Q: What does transition-state theory on r²SCAN+rVV10 with RPBE's prefactor give for a single Sn adatom at a type-A step edge (square microfacet) of Ni(111) (remark: this method missed its lab check on barriers; only a scale, as the barrier is under 3 kT)?
A: The Γ_hop per path on the terrace at 250 °C is 1e+11 s⁻¹ and the Γ_hop per path on the terrace at 400 °C is 1.8e+11 s⁻¹.

Q: What does transition-state theory on r²SCAN+rVV10 with PBEsol's prefactor give for an Ag monomer at a close-packed step on Nb(110) (remark: this method missed its lab check on barriers; the program warned about an electronic state; the slab's magnetism may be an artefact)?
A: The Γ_hop per path on the terrace at 25 °C is 3.3e+07 s⁻¹, the Γ_hop per path on the terrace at 100 °C is 2.7e+08 s⁻¹, the Γ_hop per path on the terrace at 250 °C is 2.9e+09 s⁻¹ and the Γ_hop per path on the terrace at 400 °C is 1.1e+10 s⁻¹.

Q: What does transition-state theory on r²SCAN+rVV10 give for a single Zr adatom at a type-A step edge (square microfacet) of Re(0001) (remark: this method missed its lab check on barriers)?
A: The Γ_hop per path on the terrace at 25 °C is 1.2e+10 s⁻¹ and the Γ_hop per path on the terrace at 100 °C is 3.3e+10 s⁻¹.

Task: estimate the transition-state theory on RPBE with PBEsol's prefactor result for a single Au adatom at a B step (with a triangular microfacet) of Zr(0001) (remark: the same calculation in r2SCAN+rVV10 missed its lab check on barriers; the program warned about an electronic state; the slab's magnetism may be an artefact; only a scale, as the barrier is under 3 kT).
Answer: Γ_hop per path on the terrace at 250 °C 7.6e+10 s⁻¹ and Γ_hop per path on the terrace at 400 °C 1.4e+11 s⁻¹

Task: estimate the transition-state theory on r²SCAN+rVV10 result for a single W adatom at a B step (with a triangular microfacet) of Cu(111) (remark: this method missed its lab check on barriers; the adatom is metastable, as it's lower once it enters or rearranges the surface; functionals disagree on its spin; only a scale, as the barrier is under 3 kT).
Answer: Γ_hop per path on the terrace at 25 °C 6.8e+11 s⁻¹, Γ_hop per path on the terrace at 100 °C 7.4e+11 s⁻¹, Γ_hop per path on the terrace at 250 °C 8e+11 s⁻¹ and Γ_hop per path on the terrace at 400 °C 8.5e+11 s⁻¹

Q: What does transition-state theory on PBEsol give for a single Rh adatom at a type-A step edge (square microfacet) of Pt(111) (remark: the same calculation in r2SCAN+rVV10 missed its lab check on barriers; functionals disagree on its spin)?
A: The Γ_hop per path on the terrace at 25 °C is 8.2e+08 s⁻¹, the Γ_hop per path on the terrace at 100 °C is 4.1e+09 s⁻¹, the Γ_hop per path on the terrace at 250 °C is 2.6e+10 s⁻¹ and the Γ_hop per path on the terrace at 400 °C is 7.1e+10 s⁻¹.